DFT results

compound; symmetry; functional; calculated band gap [eV]
Hg7Cu; Fmmm, #69; PBEsol+D3(BJ); 0.0